crystal  space group  case  method  Voronoi spin population of the atom [electrons]  s-projected spin magnetization within the atom's PAW sphere [electrons]  p-orbital spin population in the atom's PAW sphere [electrons]  d contribution to the site's PAW-sphere spin magnetisation [electrons]
diamond cubic Si  Fd-3m  C on Si's site next to interstitial C, charge 0, spin 1, about D2d symmetry, nucleus: Si with 4 Si at 2.35 Å, 3.43 Å from the atom with the most spin, mean of 8 alike  HSE06  0.038  0.004  0.013  0.001